tetragonal MgNbPt$_{6}$ intermetallic in P4/mmm by r²SCAN → Nb NQCC (absolute value) 0.572 MHz, highest Nb NQR frequency 0.095 MHz
Sn$_{0.09375}$Si$_{0.90625}$/Ge$_{0.25}$Si$_{0.75}$, coherently strained to (001)-oriented Si by HSE06 + spin-orbit coupling (remark: the electron barrier from the first layer into the second missed its lab check) → valence band offset of Sn0.09375Si0.90625 with respect to Ge0.25Si0.75 0.071 eV